Simulation summary

Se_Si at the a-Ti0.50(Si,Ge)0.50/Si0.5Ge0.5 contact (sample 13, plane 3, site 2, neighbours: 1 Ge, 3 Si) by HSE06+SOC => segregation energy with respect to a bulk site -1.78 eV, n-SBH change -0.640 eV
Ga for Si in the film (site 5, with 5 Ti and 3 Si as neighbours) at a contact of amorphous Ti0.50Si0.50 on Si, sample 1 by HSE06+SOC => segregation energy with respect to a bulk site -1.00 eV, n-SBH change -0.045 eV
tin impurity occupying silicon site 1 in plane 3, surrounded by 4 Si, at an amorphous Ti0.50Si0.50 contact on silicon (sample 7) by HSE06+SOC => segregation energy with respect to a bulk site 0.16 eV, n-SBH change -0.057 eV
S_Si at the a-Ti0.33(Si,Ge)0.67/Si0.5Ge0.5 contact (sample 4, plane 3, site 1, neighbours: 3 Ge, 1 Si) by r2SCAN (VASP, relaxed, k points: 4) => segregation energy with respect to a bulk site -1.09 eV, n-SBH change -0.483 eV, ΔV on dopant incorporation 1.31 Å3
phosphorus replacing silicon at site 2 (surrounded by 1 Ti and 4 Si) in atomic plane 2 of sample 26 of an amorphous Ti0.50Si0.50 contact on silicon by r2SCAN (VASP, unrelaxed, k points: 4) => segregation energy with respect to a bulk site -0.32 eV, n-SBH change -0.141 eV
P_Si at the a-Ti0.50(Si,Ge)0.50/Si0.5Ge0.5 contact (sample 1, plane 3, site 1, neighbours: 2 Ge, 2 Si) by r2SCAN (VASP, unrelaxed) => segregation energy with respect to a bulk site -0.39 eV, n-SBH change -0.573 eV
Sb for Ge in plane 3 (site 4, with 4 Si as neighbours) at a contact of amorphous Ni0.50(Si,Ge)0.50 on Si0.5Ge0.5, sample 2 by r2SCAN (VASP, unrelaxed, k points: 4, spin orbit: False) => segregation energy with respect to a bulk site -0.71 eV, n-SBH change -0.605 eV
B for Ge in plane 2 (site 2, with 2 Ge and 2 Si as neighbours) at a contact of amorphous Ti0.62(Si,Ge)0.38 on Si0.5Ge0.5, sample 1 by HSE06+SOC => segregation energy with respect to a bulk site -0.35 eV, n-SBH change 0.238 eV
sulfur replacing silicon at site 3 (surrounded by 3 Ti and 3 Si) in atomic plane 2 of sample 11 of an amorphous Ti0.50Si0.50 contact on silicon by r2SCAN (our DFT code, on VASP's structure) => segregation energy with respect to a bulk site -2.29 eV, n-SBH change -0.02 eV
indium impurity occupying silicon site 1 in plane 4, surrounded by 4 Si, at an amorphous Ti0.50Si0.50 contact on silicon (sample 11) by r2SCAN (VASP, relaxed, k points: 4, spin orbit: False) => segregation energy with respect to a bulk site -0.73 eV, n-SBH change 0.356 eV, ΔV on dopant incorporation 8.03 Å3
substitutional As on Ge site 3 of plane 4, with 1 Ge and 3 Si nearest neighbors, in sample 6 of an amorphous Ti0.50(Si,Ge)0.50 contact to Si0.5Ge0.5 by r2SCAN (VASP, relaxed, k points: 4) => segregation energy with respect to a bulk site -0.58 eV, n-SBH change -0.550 eV, ΔV on dopant incorporation 0.742 Å3
P for Si in plane 3 (site 3, with 4 Si as neighbours) at a contact of amorphous Co0.50Si0.50 on Si, sample 2 by r2SCAN (VASP, relaxed) => segregation energy with respect to a bulk site -0.63 eV, n-SBH change -0.590 eV, ΔV on dopant incorporation 0.0846 Å3
sample 2 of the interface between amorphous Ni0.50(Si,Ge)0.50 and the underlying Si0.5Ge0.5 with Sn-for-Ge substitution in the film (site 1, adjacent to 4 Ni and 2 Si) by r2SCAN (VASP, relaxed, k points: 4, spin orbit: False) => segregation energy with respect to a bulk site -0.06 eV, n-SBH change -0.032 eV, ΔV on dopant incorporation 6.25 Å3
aluminum impurity occupying silicon site 1 in plane 3, surrounded by 4 Si, at an amorphous Ti0.50Si0.50 contact on silicon (sample 14) by HSE06+SOC (remark: the film changed) => segregation energy with respect to a bulk site -1.52 eV, n-SBH change 0.449 eV
C substituting for Ge in plane 1 at the interface of amorphous Ti0.50(Si,Ge)0.50 on Si0.5Ge0.5 (site 3, with 4 Ti, 2 Ge and 1 Si neighbors, sample 4) by HSE06+SOC => segregation energy with respect to a bulk site -0.33 eV, n-SBH change 0.005 eV
antimony impurity occupying silicon site 4 in plane 3, surrounded by 4 Si, at an amorphous Ti0.50Si0.50 contact on silicon (sample 15) by r2SCAN (VASP, relaxed, k points: 4, spin orbit: False) => segregation energy with respect to a bulk site -0.64 eV, n-SBH change -0.420 eV, ΔV on dopant incorporation 7.39 Å3
Sb for Si in plane 2 (site 1, with 4 Si as neighbours) at a contact of amorphous Mo0.33Si0.67 on Si, sample 4 by HSE06+SOC => segregation energy with respect to a bulk site -0.83 eV, n-SBH change -0.381 eV
selenium atom replacing silicon at film site 8, with 5 titanium and 3 silicon neighbours, in wide sample 9 of an amorphous Ti0.50Si0.50 contact to silicon by r2SCAN (VASP, relaxed, k points: 3) => segregation energy with respect to a bulk site -1.50 eV, n-SBH change 0.001 eV, ΔV on dopant incorporation 10.1 Å3
sample 3 of the interface between amorphous Ti0.50(Si,Ge)0.50 and the underlying Si0.5Ge0.5 with Ga-for-Ge substitution in the film (site 13, adjacent to 8 Ti and 1 Si) by HSE06 (VASP, unrelaxed, k points: 2) => segregation energy with respect to a bulk site -0.3 eV, n-SBH change 0.000 eV
boron replacing silicon at site 1 (surrounded by 3 Co and 2 Si) in atomic plane 1 of sample 1 of an amorphous Co0.50Si0.50 contact on silicon by HSE06 (our DFT code, unrelaxed, k points: 2, spin: True) => segregation energy with respect to a bulk site -0.63 eV, n-SBH change 0.04 eV
In substituting for Ge in the amorphous layer at the Ti0.33(Si,Ge)0.67/Si0.5Ge0.5 interface (site 6, coordinated by 3 Ti, 1 Ge and 2 Si, sample 3) by HSE06+SOC => segregation energy with respect to a bulk site -0.98 eV, n-SBH change 0.031 eV
arsenic incorporated in the film on the silicon site surrounded by 6 titanium and 2 silicon atoms (site 11) in sample 2 of silicon contacted with amorphous Ti0.62Si0.38 by HSE06 (VASP, unrelaxed, k points: 2) => segregation energy with respect to a bulk site -0.74 eV, n-SBH change -0.045 eV
Al for Si in plane 3 (site 1, with 2 Ge and 2 Si as neighbours) at a contact of amorphous Ti0.50(Si,Ge)0.50 on Si0.5Ge0.5, sample 3 by r2SCAN (our DFT code, on VASP's structure) => segregation energy with respect to a bulk site -0.44 eV, n-SBH change 0.271 eV
indium replacing silicon at site 2 (surrounded by 3 Co and 4 Si) in atomic plane 1 of sample 1 of an amorphous Co0.50Si0.50 contact on silicon by r2SCAN (VASP, unrelaxed) => segregation energy with respect to a bulk site -0.36 eV, n-SBH change -0.01 eV